compound; symmetry; system; functional; CBM effective mass [mₑ]
tetragonal Li₂BaTa₂O₇ (lithium barium tantalum oxide); I4/mmm; +0.75% strain applied along the [110] axis; vdW-DF-cx; 0.41